Simulation summary

1. Ga₂HgCl₈ (No. 12): r2SCAN+rVV10 volume 26.9 Å³/atom
2. CaIrZn11 (C2/m): r2SCAN meta-GGA width of hyperbolic range 0.00 eV, mean interband ε2 from 800 to 2500 nm 56
3. Ga₂AuAgBa (No. 44): r2SCAN meta-GGA electrons per atom (filled shells, Ba 5p) 6.0, band centre from the Fermi level (filled shells, Ba 5p) -13.61 eV, electrons per atom (filled shells, Ag 4d) 9.8, band centre from the Fermi level (filled shells, Ag 4d) -4.97 eV, electrons per atom (filled shells, Au 5d) 9.7, band centre from the Fermi level (filled shells, Au 5d) -4.64 eV
4. ZrCrSi2 (Immm): r2SCAN meta-GGA nearest neighbours (Si–Si) 2.37 Å, nearest neighbours (Cr–Si) 2.39 Å, nearest neighbours (Zr–Si) 2.77 Å
5. Cu₂SeS (No. 115): r2SCAN meta-GGA elastic constant (C11) 110 GPa, elastic constant (C12) 64.4 GPa, elastic constant (C13) 79.5 GPa, elastic constant (C33) 97.3 GPa, elastic constant (C44) 23.8 GPa, elastic constant (C66) 7.7 GPa
6. PdIr₈ (No. 139): r2SCAN meta-GGA field gradient Vzz (Pd) -0.67 ×10²¹ V/m², field gradient's asymmetry (Pd) 0.00, quadrupole coupling size (Pd) 10.7 MHz, highest NQR line (Pd) 3.21 MHz
7. Ga₂TiZr (No. 123): r2SCAN meta-GGA nearest neighbours (Ti–Ga) 2.89 Å, nearest neighbours (Zr–Ga) 2.89 Å
8. Ce2PtIn8 (P4/mmm): r2SCAN meta-GGA states at the Fermi level per eV per atom of its element (Ce 5d) 0.43, states at the Fermi level per eV per atom of its element (Ce 4f) 0.77, states at the Fermi level per eV per atom of its element (Pt 5d) 0.17, states at the Fermi level per eV per atom of its element (In 5s) 0.057, states at the Fermi level per eV per atom of its element (In 5p) 0.22